At the HISS level, an O vacancy near the interface of HfO2 on Si(001) (5.3 Å into the amorphous HfO2 from interface 1, the upper (001) face of Si against HfO2, at a site bonded to 3 Hf) (remark: one site in one model; one charge is only metastable; the defect moves or rebonds away from this site; not converged with the cell's size; a lower structure may be missing; the same calculation in HSE06 missed its lab check) shows an ε(+2/+1) − E_VBM, Si of 2.72 eV. At the r²SCAN with spin–orbit coupling level, Ir5Mg2SiB2 (P4/mbm) (relaxed using the r2SCAN functional) shows an average carrier speed at the Fermi level of 6.93 ×10⁵ m/s. According to transition-state theory on r²SCAN+rVV10, the reaction BuPO3H2 → O2P(OH)Bu* + H* (by O-H scission, opening one of the surface's Si-O bonds; BuPO3H2 = butylphosphonic acid) on non-crystalline SiO2 with 4.1 surface OH groups per square nanometer (1.45 nm² supercell, gas pressure 10 Pa) (remark: this method missed its lab check on sticking probabilities; an unconfirmed saddle; one patch of a glass that a learned potential made; the product can fall back, so it assumes a further step that takes 1 s; the slab has a lower form; with estimated vibrations) has a log10 of the site-normalized net reaction rate in s⁻¹ at 150 °C, with competing channels neglected of -2.5, a log10 of the site-normalized net reaction rate in s⁻¹ at 250 °C, with competing channels neglected of -3.7, a log10 of the site-normalized net reaction rate in s⁻¹ at 350 °C, with competing channels neglected of -5.8 and a log10 of the site-normalized net reaction rate in s⁻¹ at 450 °C, with competing channels neglected of -7.4. According to a collision-limit estimate on ωB97M(2)//PBE0-D3(BJ), the gas-phase reaction FeCpMe(CO)2 → FeCpMe(CO) + CO (remark: not checked against measurements; far from the other functionals) has a log10 k_∞ (s⁻¹), upper bound, 200 °C of -11.6, a log10 k_∞ (s⁻¹), upper bound, 300 °C of -6.2 and a log10 k_∞ (s⁻¹), upper bound, 400 °C of -2.4. At the rev-vdW-DF2 level, OH adsorbed on Mo(110) precovered with 10.7 O per nm² (1.12 nm² cell) (remark: the layer has a lower arrangement that the search missed) shows a Bader net charge Q_ads of -0.53 e, an adsorption-induced work function shift Δφ of -0.36 eV and a highest harmonic vibrational frequency of the adsorbate of 3592 cm-1. According to HSE06 on r²SCAN geometries, an O atom (bonded to 1 In, 1 Ga and 2 Zn; to 1 In and 3 Zn without the defect; 3.86 Å from the defect) at an O vacancy (charge +2; the missing O was bonded to 2 In, 1 Ga and 1 Zn; nearest metals Ga at 2.1 Å, In at 2.4 Å, Zn at 2.6 Å, In at 2.8 Å and Zn at 3.2 Å) in amorphous InGaZnO4 (remark: such values missed their lab check; a learned potential made the glass; includes a lasting rearrangement of the glass) has a ¹⁷O quadrupolar coupling constant C_Q of 1.60 MHz. According to r2SCAN, K(Ga) in wurtzite GaN (P63mc) (N↑ − N↓ equivalent to 2 μB at q = 0 and 1 μB at q = -1) (remark: the spin is unsure; such values missed their lab check) has a Franck–Condon energy E_FC in final charge state 0, from the ground-state geometry of initial charge state -1 of 0.32 eV, a HR factor, q = 0, starting at the q = -1 geometry of 8.4, an accepting-mode phonon energy ħΩ for charge state 0, along the 0/-1 configuration coordinate of 26 meV, a Franck–Condon energy E_FC in final charge state -1, from the ground-state geometry of initial charge state 0 of 0.35 eV, a HR factor, q = -1, starting at the q = 0 geometry of 8.7 and an accepting-mode phonon energy ħΩ for charge state -1, along the 0/-1 configuration coordinate of 29 meV. According to r²SCAN+rVV10, the reaction Mo(NtBu)2(NMe2)2 → Mo(NtBu)2(NMe2)* + NMe2* (Mo(NtBu)2(NMe2)2 = bis(tert-butylimido)bis(dimethylamido)molybdenum) on clean TiN(100) (1.78 nm² of surface per supercell) (remark: not checked against measurements) has an E(adsorbed products) − E(separated reactants) of -4.17 eV. At the r2SCAN level, CoSi2 (Fm-3m) (fluorite structure, uniaxial tension along [110], all other stress components relaxed) (remark: past the first instability in r2SCAN) shows a strain energy at 15% tensile strain of 188.2 meV atom⁻¹, a strain energy at 16.2% tensile strain of 216.4 meV atom⁻¹, a strain energy at 16.9% tensile strain of 230.8 meV atom⁻¹, a strain energy at 17.2% tensile strain of 237.8 meV atom⁻¹ and a strain energy at 17.5% tensile strain of 240.4 meV atom⁻¹. According to r²SCAN+rVV10, an inhibitor layer of trimethoxy(propyl)silane (bound by Si(nPr)(OMe)3 + H* → SiC5H13O2* + CH4O) on amorphous HfO2 with 6.7 OH per nm² (1.19 nm² cell, 0.8 molecules per nm²) (remark: one patch of a glass that a learned potential made) has a mean surface-adsorbate Si-O bond length of 1.61 Å, a mean surface-adsorbate O-Hf bond length of 2.38 Å, an average Bader charge on each molecule's largest adsorbed fragment of 0.85 e and a change in the cell's dipole moment from the uninhibited surface (positive if its positive end points outward) of 0.13 e Å. According to PBE0-D3(BJ), the gas-phase reaction Si2H6 → SiH(SiH3) + H2 (remark: the same calculation in ωB97M-V missed its lab check; the saddle lies below the separated products) has a one-step enthalpic barrier at 298 K of 201.0 kJ mol⁻¹ and an activation entropy ΔS‡ at T = 298 K and p = 1 bar for a single step of 21 J/(mol K). At the r²SCAN on r²SCAN+rVV10 geometries level, a free-standing Hf0.5Zr0.5O2 slab (parent phase: antipolar orthorhombic Pbca, orientation: (011), cation layers: 8) (indices defined for lattice constants 10.0, 5.2, 5.1 Å, hafnium and zirconium occupying alternate planes, nothing adsorbed) (remark: not checked against measurements) shows a surface energy per unit area (mean of both faces) of 1.81 J m-2, an excess energy over the monoclinic bulk crystal (space group P21/c) of 556.5 meV per cation, a bulk energy difference ΔE, parent phase minus monoclinic (P21/c) phase of 40.9 meV per cation and a magnitude of the vacuum-level offset between the two faces of 0.05 eV. At the transition-state theory on ωB97M-V//r²SCAN+rVV10 level, the reaction Cl* + GeH4 → H* + GeH3Cl on Si(100)-(2×1):Cl with one Cl per dimer atom (1.18 nm² supercell, gas pressure 10 Pa) (remark: r2SCAN+rVV10 missed its lab check on sticking probabilities) shows a log10 of the site-normalized net reaction rate in s⁻¹ at 150 °C, with competing channels neglected of -17.2, a log10 of the site-normalized net reaction rate in s⁻¹ at 250 °C, with competing channels neglected of -13.5, a log10 of the site-normalized net reaction rate in s⁻¹ at 350 °C, with competing channels neglected of -11.0 and a log10 of the site-normalized net reaction rate in s⁻¹ at 450 °C, with competing channels neglected of -9.2. At the r²SCAN+rVV10 level, a free-standing (011) slab of polar orthorhombic (Pca21) ZrO2 with 8 cation layers (polar axis: c, substitution: O → NH, number per face per cell: 1, cell area: 38 Å², face labels: by as-cut polarization) (remark: not checked against measurements; the film left that phase as it relaxed, and what it became depends on the search) shows an average M–(μ_3-NH) bond length at the P− surface of 2.27 Å, an average Bader charge of NH coordinated to 3 cations on the negatively polarized surface of -1.20 e, a mean bond length of oxygen with 3 cation neighbours on the negatively polarised face of 2.15 Å and a mean QTAIM charge of O coordinated by 3 cations at the negative-polarization surface of -1.32 e. At the r2SCAN level, o-Hf0.75Zr0.25O2 (Pca2₁, polar) with 1.56% of O sites vacant and uncompensated (unstressed, disorder represented by a single Hf24Zr8O63 quasirandom cell) (remark: not checked against measurements) shows a B_VRH of 214 GPa and a shear modulus G (VRH) of 114 GPa. According to PBE0-D3(BJ)//ωB97X-D3(BJ), the gas-phase dissociative ionization e⁻ + WF5(NHtBu) → WF5 + NHtBu⁺ (rearranged) + 2 e⁻ (remark: not checked against measurements) has a thermochemical reaction threshold ΔE(0 K) of 8.17 eV.